Ba3YFe2O9 (space group P-3m1) | r²SCAN | unit cell dimension a 5.715 Å | lattice constant c 7.051 Å
Mg₂MnS₈Sc₃ (space group R3̄m, no. 166), Bi_Mg center, substitution level 1/4 | r²SCAN | density of states N(E) averaged over approximately EF ± 0.4 eV 0.133 states/eV per atom | degree of spin polarisation around EF 96.56 % | net spin magnetic moment per cell 9 Bohr magnetons | maximum spin magnetic moment on a single atom 4.364 Bohr magnetons